Computed values

the Y4Zn3Sn(10-10) surface (space group R-3m, No. 166) (d_slab = 7.3 Å) was studied in r²SCAN+rVV10, where its work function Φ equals 3.41 eV.
The (110) surface of Hf2ZrCo3 (space group P4/mmm) (8.8 Å film) was studied in HSE06 hybrid DFT (remark: doubtful), where its work function Φ equals 4.04 eV.
Within r2SCAN meta-GGA, the MoCo5(10-10) surface (space group P-62m, No. 189) (d_slab = 15.1 Å) (remark: doubtful) is found to have a work function Φ of 4.54 eV.
A (101) film of Zr4GaSi (≈8-Å-thick layer with the outermost Ga substituted by Cd, indices in the ordered crystal's lattice basis) was studied in optPBE-vdW, where its work function Φ equals 3.84 eV.
Within HSE06 hybrid DFT, the (100) surface of GaSnBi (space group I4mm) (12.0 Å film) is found to have a work function Φ of 4.05 eV.
Within MS0, the Nb2Se(100) surface (space group C2/m, No. 12) (d_slab = 13.9 Å) is found to have a work function Φ of 3.89 eV.
Within GGA-PBEsol, a (100) film of Au2Ag12In5 (about 13 Å thick (on the ordered crystal's own axes)) is found to have a work function Φ of 4.25 eV.
Within r2SCAN meta-GGA, the CaIrGaSn(010) surface (space group Cmc2_1, No. 36) (d_slab = 10.5 Å) is found to have a work function Φ of 2.93 eV.
Within DFT-LDA, the (110) surface of Mo2IrCo (space group P4/mmm) (7.6 Å film) is found to have a work function Φ of 4.87 eV.
Within r2SCAN meta-GGA, the (110) surface of Ru2Al3 (space group I4/mmm) (8.7 Å film) is found to have a work function Φ of 4.61 eV.
Within r²SCAN+rVV10, the IrNi2(001) surface (space group I4/mmm, No. 139) (d_slab = 20.6 Å) is found to have a work function Φ of 4.91 eV.
Within GGA-PBEsol, the InGa2B2Sb5(11-20) surface (space group R3m, No. 160) (d_slab = 6.1 Å) is found to have a work function Φ of 4.16 eV.
The (101) surface of Pt4PdAu (space group P4/mmm) (10.8 Å film) was studied in r2SCAN meta-GGA, where its work function Φ equals 5.21 eV.
Within AM05, the Ta2Ru3Al(101) surface (space group P4/mmm, No. 123) (d_slab = 5.9 Å) is found to have a work function Φ of 3.43 eV.
the Ta3Nb5(110) surface (space group P4/mmm, No. 123) (d_slab = 11.6 Å) was studied in GGA-PBEsol, where its work function Φ equals 4.68 eV.
Within r2SCAN meta-GGA, the Ga_Sn defect in a sheet of ZrSnSe4 (x_Ga = 16.7%) is found to have a work function Φ of 6.32 eV.
Within rVV10, a sheet of CoSe (space group R-3m, No. 166) (2-layer stack) is found to have a work function Φ of 4.53 eV.
Within GGA-PBEsol, the PtIn2(101) surface (space group I4/mcm, No. 140) (d_slab = 10.6 Å) is found to have a work function Φ of 4.37 eV.
Within PBEsol+SOC, a (11-20) film of LaIrAs2 (about 10 Å thick (on the ordered crystal's own axes)) is found to have a work function Φ of 3.83 eV.
Within HSE06 hybrid DFT, the Ni3CuAl2(110) surface (space group P4/mmm, No. 123) (d_slab = 6.1 Å) is found to have a work function Φ of 4.94 eV.
the FePd2Cu(110) surface (space group P4/mmm, No. 123) (d_slab = 5.8 Å) was studied in GGA-PBEsol, where its work function Φ equals 4.85 eV.
Within vdW-DF3-opt2, a (100) film of BaCaZn (≈14-Å-thick layer with the outermost Ca substituted by Cd, indices in the ordered crystal's lattice basis) is found to have a work function Φ of 3.02 eV.
the ScZrRuCo(110) surface (space group F-43m, No. 216) (d_slab = 11.2 Å) was studied in GGA-PBEsol, where its work function Φ equals 4.09 eV.
Within r²SCAN+rVV10, the Sr2La4Sn3O2(101) surface (space group I4/mmm, No. 139) (d_slab = 14.5 Å) is found to have a work function Φ of 2.58 eV.
Within GGA-PBEsol, the Si7C(100) surface (space group I-42m, No. 121) (d_slab = 10.3 Å) is found to have a work function Φ of 4.77 eV.
A (100) film of Pd4Au4Bi (about 9 Å thick (on the ordered crystal's own axes), with Cd for the outermost Au) was studied in HISS, where its work function Φ equals 4.41 eV.
Within HSE06 hybrid DFT, a (110) film of BaSr2Zn (≈8-Å-thick layer with the outermost Ba substituted by Ca, indices in the ordered crystal's lattice basis) is found to have a work function Φ of 2.63 eV.
Within AM05, the Ti3Nb2Al2(0001) surface (space group R-3m, No. 166) (d_slab = 13.3 Å) is found to have a work function Φ of 2.85 eV.
the Ta2NbSi2(100) surface (space group P4/mbm, No. 127) (d_slab = 13.4 Å) was studied in WC, where its work function Φ equals 4.48 eV.
the TaSi2C3(110) surface (space group Cmc2_1, No. 36) (d_slab = 14.7 Å) was studied in HSE06 hybrid DFT, where its work function Φ equals 3.36 eV.
Within GGA-PBEsol, the MgLaPdSi2(100) surface (space group I-4m2, No. 119) (d_slab = 12.5 Å) is found to have a work function Φ of 3.81 eV.
the Sc3RuAl3Sn2(10-10) surface (space group P-62m, No. 189) (d_slab = 12.0 Å) was studied in GGA-PBEsol, where its work function Φ equals 3.61 eV.